Computed values

Hf2NbMoN4 [P3m1, no. 156], +0.8% (0001) biaxial strain by r2SCAN -> density of states within about 0.2 eV of the Fermi energy 0.507 states/eV per atom
IrCo3 [Pm-3m] by PW91 -> density of states within about 0.2 eV of the Fermi energy 1.561 states/eV per atom, near-EF spin polarization -9.90 %, maximum atom-resolved spin moment 1.286 μB
ordered Zr0.25Ti0.75Si [Pm, no. 6] by LDA -> density of states within about 0.2 eV of the Fermi energy 0.293 states/eV per atom
Hg2PI [R3m, no. 160] by PBE -> density of states within about 0.2 eV of the Fermi energy 0.053 states/eV per atom
Co3Cu2 [P-3m1, no. 164] by BLYP -> density of states within about 0.2 eV of the Fermi energy 0.683 states/eV per atom, near-EF spin polarization -50.88 %, maximum atom-resolved spin moment 1.545 μB
ordered Ta0.5Nb0.5W [F-43m, no. 216] by PBEsol -> density of states within about 0.2 eV of the Fermi energy 0.677 states/eV per atom, Fermi velocity averaged over the Fermi surface 7.087 10⁵ m/s, isotropic shear modulus μ (Hill approximation) 79.88 GPa, E_VRH 217.3 GPa, elastic tensor component C11 399.1 GPa, elastic tensor component C12 189.3 GPa
alpha-Sn [Fd-3m, no. 227] by PBEsol+D3(BJ) (remark: doubtful) -> density of states within about 0.2 eV of the Fermi energy 0.066 states/eV per atom
SbNiS3 [C2/m, no. 12] by optB86b-vdW -> density of states within about 0.2 eV of the Fermi energy 0.497 states/eV per atom
ordered HfS0.5Se1.5 [P1, no. 1], same cell size and shape as Pt2SSe3 by LDA -> density of states within about 0.2 eV of the Fermi energy 0.135 states/eV per atom
HfTiVN3 [P3m1, no. 156], +0.8% (10-10) biaxial strain by r2SCAN -> density of states within about 0.2 eV of the Fermi energy 0.484 states/eV per atom, energy relative to the unstrained structure 2.021 meV/atom, average in-plane normal stress (+ tensile, − compressive) 4.412 GPa
AgGaOSe [Pmm2, no. 25], at 2 GPa by LDA -> density of states within about 0.2 eV of the Fermi energy 0.359 states/eV per atom
ZrGa2-type TiAl2 by LAK -> density of states within about 0.2 eV of the Fermi energy 0.376 states/eV per atom
NaFeO2 [R-3m, no. 166], +1.6% [0001] uniaxial strain by LDA -> density of states within about 0.2 eV of the Fermi energy 0.889 states/eV per atom, Fermi velocity averaged over the Fermi surface 0.490 10⁵ m/s, near-EF spin polarization -100 %, maximum atom-resolved spin moment 0.854 μB, energy relative to the unstrained structure 1.566 meV/atom, axial stress under uniaxial loading (tensile positive) 3.256 GPa; vs experimental value: unstrained NaFeO2 (β, Pna21): ordered moment 4.2 μB (for Fe, 290 K)
ordered Sn0.5Ge0.5Se2 [P-3m1, no. 164] by rev-vdW-DF2 (remark: doubtful) -> density of states within about 0.2 eV of the Fermi energy 0.210 states/eV per atom
alpha-NiS by RPBE -> density of states within about 0.2 eV of the Fermi energy 0.699 states/eV per atom, Fermi velocity averaged over the Fermi surface 3.351 10⁵ m/s
B2 NiZn, same cell size and shape as NiMn by PBEsol -> density of states within about 0.2 eV of the Fermi energy 0.589 states/eV per atom, Fermi velocity averaged over the Fermi surface 4.556 10⁵ m/s, maximum atom-resolved spin moment 0.000 μB, intraband plasma frequency ωp (isotropic average) 6.109 eV, direction-averaged ρλ 7.472 10⁻¹⁶ Ω m²
Ag4Cu3Al [Pmm2], +3% biaxial strain in the (100) plane by PBE -> density of states within about 0.2 eV of the Fermi energy 0.331 states/eV per atom
ordered Ta1.5Nb1.5Si [R32, no. 155] by PBE -> density of states within about 0.2 eV of the Fermi energy 1.118 states/eV per atom
TiHfCN [R-3m, no. 166] by WC -> density of states within about 0.2 eV of the Fermi energy 0.315 states/eV per atom
MnFeNi6 [P4/mmm, no. 123] by r2SCAN -> density of states within about 0.2 eV of the Fermi energy 0.476 states/eV per atom, near-EF spin polarization -34.40 %, maximum atom-resolved spin moment 3.682 μB
Pt2Ag2AlAs [P4mm] by SCAN -> density of states within about 0.2 eV of the Fermi energy 0.527 states/eV per atom
NbMoAl6 [P4/mmm, no. 123], at 16 GPa by PBEsol -> density of states within about 0.2 eV of the Fermi energy 0.433 states/eV per atom
bcc Fe, +3% (001) biaxial strain by revTPSS -> density of states within about 0.2 eV of the Fermi energy 0.966 states/eV per atom, Fermi velocity averaged over the Fermi surface 3.852 10⁵ m/s, near-EF spin polarization 38.63 %, maximum atom-resolved spin moment 2.214 μB, energy relative to the unstrained structure 18.64 meV/atom, average in-plane normal stress (+ tensile, − compressive) 8.784 GPa; vs experimental value: unstrained Fe (bcc, Im-3m): ordered moment 2.22 μB (for Fe, polarised neutron diffraction)
Na2Hg2CTe [P-6m2, no. 187], same cell size and shape as Na2Hg2CSe by r2SCAN (remark: doubtful) -> density of states within about 0.2 eV of the Fermi energy 0.140 states/eV per atom